According to r²SCAN+U, trigonal Ni11O12 (P3_112) has a max. atomic moment of 1.67 μ_B, a magnetisation μ0M of 0.22 T and an energy advantage of parallel spin alignment over the best alternative arrangement of -45 meV per magnetic atom. At the r²SCAN+U level, orthorhombic Cs2Li3VO4 (Ibam) shows a max. atomic moment of 1.40 μ_B, a magnetisation μ0M of 0.00 T and an energy advantage of parallel spin alignment over the best alternative arrangement of -2 meV per magnetic atom. According to DFT (r2SCAN), tetragonal NbMn2Co4Al (P4/mmm) has a max. atomic moment of 3.39 μ_B, a magnetisation μ0M of 1.19 T, an absolute value of the spin polarization at EF of 63 % and an energy advantage of parallel spin alignment over the best alternative arrangement of 123 meV per magnetic atom. At the DFT (r2SCAN) level, trigonal Tl2MgNiAl10F36 (P3m1) (remark: the magnetic order is undecided) shows a max. atomic moment of 1.74 μ_B, a magnetisation μ0M of 0.03 T and an energy advantage of parallel spin alignment over the best alternative arrangement of 0.0 meV per magnetic atom.